{"formula": "reaction RhCp(CO)2* → RhCp(CO)* + CO* on Rh(211)", "xc": "rev-vdW-DF2", "remark": "a lower path, on which other bonds change too, may exist; the barrier may be far too high, as the path may not begin at the reactant's lowest pose; it probably has a faster way to split", "length of the breaking Rh-C bond in the transition state [Å]": 2.56, "TS imaginary mode frequency with a frozen slab (absolute value) [cm^-1]": 210, "Bader charge on the adsorbate in the transition state (net) [e]": -0.52, "zero-point vibrational energy correction to the forward reaction barrier [eV]": 0.00}